DFT results

RPBE on rev-vdW-DF2 geometries run on one lead atom on an unsupported, defect-free monolayer of 1H-NbS2 (remark: the same calculation in r2SCAN+rVV10 missed its lab check) finished: binding strength at the deepest site, measured from the isolated atom (positive if bound) = 3.34 eV, energy at the penetration transition state, referenced to the free atom = 2.52 eV
RPBE on rescaled r2SCAN geometries run on CuAl2 in I4/mcm, H-O pair (interstitial H and interstitial O), θ phase structure, 96-site supercell, 2.90 Å apart, sharing no host neighbours, H beside 2 Al, O beside 4 Al (remark: not checked against measurements) finished: binding energy of the complex (positive if association is favoured) = 0.051 eV